Task: estimate the HSE06+SOC result for the Si$_{0.625}$Ge$_{0.25}$Sn$_{0.125}$/Si$_{0.875}$Ge$_{0.09375}$Sn$_{0.03125}$ heterojunction, (001) orientation, at the in-plane lattice constant of Ge.
Answer: conduction band offset ΔE$_c$ (positive if lower in Si$_{0.625}$Ge$_{0.25}$Sn$_{0.125}$) -0.331 eV, valence band offset ΔE$_v$ (positive if lower in Si$_{0.875}$Ge$_{0.09375}$Sn$_{0.03125}$) 0.127 eV, calculated bandgap of Si$_{0.625}$Ge$_{0.25}$Sn$_{0.125}$ 0.744 eV and calculated bandgap of Si$_{0.875}$Ge$_{0.09375}$Sn$_{0.03125}$ 0.541 eV

In experiments on the interface of Si with Ge, the conduction band offset is 0.222 eV (in size, 298 K, n-Ge on p-Si heterojunction, capacitance-voltage) and the valence band offset is 0.228 eV (in size, 298 K, n-Ge on p-Si heterojunction, capacitance-voltage).
Task: estimate the HSE06+SOC result for the Si/Ge heterojunction, (110) orientation, at the in-plane lattice constant of Si$_{0.25}$Ge$_{0.75}$.
Answer: conduction band offset ΔE$_c$ (positive if lower in Si) 0.427 eV, valence band offset ΔE$_v$ (positive if lower in Ge) -0.690 eV, calculated bandgap of Si 0.909 eV and calculated bandgap of Ge 0.646 eV

Task: estimate the HSE06+SOC result for the GaAs/In$_{0.1875}$Al$_{0.0625}$Ga$_{0.75}$P heterojunction, (001) orientation, at the in-plane lattice constant of GaAs.
Answer: conduction band offset ΔE$_c$ (positive if lower in GaAs) 0.173 eV, valence band offset ΔE$_v$ (positive if lower in In$_{0.1875}$Al$_{0.0625}$Ga$_{0.75}$P) 0.386 eV, calculated bandgap of GaAs 1.30 eV and calculated bandgap of In$_{0.1875}$Al$_{0.0625}$Ga$_{0.75}$P 1.86 eV

Q: What does HSE06+SOC give for In0.125Ga0.875As/In0.1875Al0.375Ga0.4375As0.75Sb0.25 on GaAs(001)?
A: The conduction band offset ΔE$_c$ (positive if lower in In$_{0.125}$Ga$_{0.875}$As) is 0.375 eV, the valence band offset ΔE$_v$ (positive if lower in In$_{0.1875}$Al$_{0.375}$Ga$_{0.4375}$As$_{0.75}$Sb$_{0.25}$) is -0.230 eV, the calculated bandgap of In$_{0.125}$Ga$_{0.875}$As is 1.09 eV and the calculated bandgap of In$_{0.1875}$Al$_{0.375}$Ga$_{0.4375}$As$_{0.75}$Sb$_{0.25}$ is 1.23 eV.

Q: What does HSE06+SOC give for Hg0.1875Cd0.8125Se/ZnTe on GaSb(001)?
A: The conduction band offset ΔE$_c$ (positive if lower in Hg$_{0.1875}$Cd$_{0.8125}$Se) is 1.57 eV, the valence band offset ΔE$_v$ (positive if lower in ZnTe) is -0.644 eV, the calculated bandgap of Hg$_{0.1875}$Cd$_{0.8125}$Se is 1.04 eV and the calculated bandgap of ZnTe is 1.96 eV.

Q: What does a dielectric-dependent hybrid+SOC give for the LaScO$_3$/BaHf$_{0.75}$Sn$_{0.25}$O$_3$ heterojunction, (001) orientation, at the in-plane lattice constant of LaScO$_3$ (remark: this method failed a lab check: barrier for electrons)?
A: The conduction band offset ΔE$_c$ (positive if lower in LaScO$_3$) is -0.351 eV.

Task: estimate the HSE06+SOC result for the GaAs/In$_{0.25}$Al$_{0.5}$Ga$_{0.25}$As$_{0.1875}$P$_{0.8125}$ heterojunction, (001) orientation, at the in-plane lattice constant of In$_{0.25}$Al$_{0.5}$Ga$_{0.25}$As$_{0.1875}$P$_{0.8125}$.
Answer: conduction band offset ΔE$_c$ (positive if lower in GaAs) 0.0490 eV, valence band offset ΔE$_v$ (positive if lower in In$_{0.25}$Al$_{0.5}$Ga$_{0.25}$As$_{0.1875}$P$_{0.8125}$) 0.684 eV, calculated bandgap of GaAs 1.36 eV and calculated bandgap of In$_{0.25}$Al$_{0.5}$Ga$_{0.25}$As$_{0.1875}$P$_{0.8125}$ 2.09 eV

Task: estimate the HSE06+SOC result for the InGaSb (In fraction 0.125)/GaSb heterojunction, (001) orientation, at the in-plane lattice constant of In$_{0.125}$Ga$_{0.875}$Sb.
Answer: conduction band offset ΔE$_c$ (positive if lower in In$_{0.125}$Ga$_{0.875}$Sb) 0.0831 eV, valence band offset ΔE$_v$ (positive if lower in GaSb) -0.0219 eV, calculated bandgap of In$_{0.125}$Ga$_{0.875}$Sb 0.416 eV and calculated bandgap of GaSb 0.477 eV

Task: estimate the a dielectric-dependent hybrid+SOC result for Ba0.5Ca0.5HfO3/CaSnO3 on KSbO3(001) (remark: this method failed a lab check: barrier for electrons).
Answer: conduction band offset ΔE$_c$ (positive if lower in Ba$_{0.5}$Ca$_{0.5}$HfO$_3$) -1.27 eV

Task: estimate the HSE06+SOC result for the GaSb/In$_{0.3125}$Ga$_{0.6875}$As$_{0.75}$Sb$_{0.25}$ heterojunction, (001) orientation, at the in-plane lattice constant of GaSb.
Answer: conduction band offset ΔE$_c$ (positive if lower in GaSb) -0.693 eV, valence band offset ΔE$_v$ (positive if lower in In$_{0.3125}$Ga$_{0.6875}$As$_{0.75}$Sb$_{0.25}$) 0.186 eV, calculated bandgap of GaSb 0.589 eV and calculated bandgap of In$_{0.3125}$Ga$_{0.6875}$As$_{0.75}$Sb$_{0.25}$ 0.0826 eV

Q: What does a dielectric-dependent hybrid+SOC give for the β-Al$_{0.75}$In$_{0.25}$GaO$_3$/β-Ga$_2$O$_3$ heterojunction, (010) orientation, at the in-plane lattice constant of β-AlGaO$_3$?
A: The conduction band offset ΔE$_c$ (positive if lower in β-Al$_{0.75}$In$_{0.25}$GaO$_3$) is -0.515 eV, the calculated bandgap of β-Al$_{0.75}$In$_{0.25}$GaO$_3$ is 5.66 eV and the calculated bandgap of β-Ga$_2$O$_3$ is 5.23 eV.

Q: What does a dielectric-dependent hybrid+SOC give for the β-(Al$_{0.625}$Ga$_{0.375}$)$_2$O$_3$/β-AlGaO$_3$ heterojunction, ($\bar{2}$01) orientation, at the in-plane lattice constant of β-Al$_{1.5}$Ga$_{0.5}$O$_3$?
A: The conduction band offset ΔE$_c$ (positive if lower in β-(Al0.625Ga0.375)2O3) is -0.219 eV, the calculated bandgap of β-(Al0.625Ga0.375)2O3 is 6.75 eV and the calculated bandgap of β-AlGaO$_3$ is 6.46 eV.